DFT results

KLaZrSnO6 in I-4 by DFT-r2SCAN (remark: doubtful) → orientationally averaged effective hole mass (harmonic average) 1.672 m0
GdSI in Pmmn, atomically thin sheet, 1-layer-thick film by HSEsol → orientationally averaged effective hole mass (harmonic average) 0.430 m0, max. atomic spin moment ms 7.017 μ_B
MgCd4Se5 in I-4 by DFT (LDA) → orientationally averaged effective hole mass (harmonic average) 0.186 m0
CsRbPdH2 in Cmcm by DFT-r2SCAN → orientationally averaged effective hole mass (harmonic average) 2.965 m0, modulus of rigidity (Hill average) 6.41 GPa, Hill Young's modulus EH 16.87 GPa, alloy formation enthalpy from the I4/mmm parent compounds Cs2PdH2 and Rb2PdH2 5.559 meV per atom, Poisson's ratio (Voigt–Reuss–Hill average) 0.316, polycrystalline longitudinal elastic wave velocity vl 2.363 km/s
Hf2SSe3 in Pmn21, atomically thin sheet, N = 3 layers by optB88-vdW → orientationally averaged effective hole mass (harmonic average) 0.195 m0
HgZn3S2Se2 in Pmm2 by DFT-r2SCAN → orientationally averaged effective hole mass (harmonic average) 0.300 m0
BeZnTe2 in Cm by DFT-r2SCAN → orientationally averaged effective hole mass (harmonic average) 0.296 m0
MgCN2 in I-42d by DFT-HSE06 (remark: doubtful) → orientationally averaged effective hole mass (harmonic average) 3.293 m0